{"formula": "Ga_Al near the Al2O3/Al0.25Ga0.75N(0001) interface", "case": "a-Al2O3/Al0.25Ga0.75N(0001) Ga-face, interface 1, 2.2 Å into the a-Al2O3, site bonded to 5 O", "xc": "r2SCAN", "remark": "one site in one model; shallow levels aren't counted", "charge state stable throughout the band gap of Al0.25Ga0.75N [e]": 0.00}
{"formula": "Mg-substituted Al dangling bond (three N back-bonds) near the Si3N4/polar Al0.25Ga0.75N interface", "case": "site in Al0.25Ga0.75N, distance to interface 1 = 0.7 Å, Al0.25Ga0.75N(0001) metal face next to Si3N4", "xc": "HISS", "remark": "one site in one model; shallow levels aren't counted", "charge state stable throughout the band gap of Al0.25Ga0.75N [e]": 0.00}